Calculated properties

X2-Y2SiO5 [C2/c] (+2% biaxial strain in the (001) plane, other dimensions held) was studied in r²SCAN, where its average nearest-neighbor distance equals 1.859 Å, its minimum first-shell distance around Y equals 2.223 Å and its longest center-to-vertex distance in the Y coordination polyhedron equals 2.660 Å.
Within PBEsol, the Mn-Ru-Al compound MnRu₂Al₃ [P4/mmm, tetragonal] (in the MnFe₂Al₃ lattice) is found to have an average nearest-neighbor distance of 2.480 Å and an avg. NN distance at the Ru site (8 neighbors) of 2.491 Å.